Simulation summary

According to r²SCAN, a (001)-oriented orthorhombic Ir₂FeMn surface (Cmcm) (slab: large) has an E_ads(N) from r2SCAN of -0.33 eV, an E_ads(O) from r2SCAN of -0.37 eV and a r²SCAN adsorption energy difference ΔE_N* − ΔE_O* of 0.03 eV.
At the r²SCAN level, the (001) surface of UHf3C4 (C2/m) shows an E_ads(N) from r2SCAN of -1.15 eV.
According to r²SCAN, a (010)-oriented orthorhombic Sn₃Ca₉Na₂O₄ surface (Cmmm) has an E_ads(N) from r2SCAN of 0.11 eV.
At the r²SCAN level, a (20-1)-oriented monoclinic VNb₁₀CrAsTe₁₅ surface (Pm) shows an E_ads(N) from r2SCAN of 1.00 eV.
At the r²SCAN level, tetragonal Ni₉Nb₂Ta (I4/mmm) (slab: large) (remark: −0.83 eV and −1.46 eV on other faces) shows an E_ads(N) from r2SCAN of -1.51 eV.
At the r²SCAN level, the (001) surface of V3S4 (C2/m) shows an E_ads(N) from r2SCAN of -1.13 eV.
According to r²SCAN, rhombohedral IrOs (R-3m) (slab: large) (remark: −0.90 eV on another face) has an E_ads(N) from r2SCAN of -1.29 eV.
According to r²SCAN, a (001)-oriented tetragonal PtIr surface (P4/nmm) (slab: large) has an E_ads(N) from r2SCAN of 1.08 eV, an E_ads(O) from r2SCAN of 1.56 eV and a r²SCAN adsorption energy difference ΔE_N* − ΔE_O* of -0.48 eV.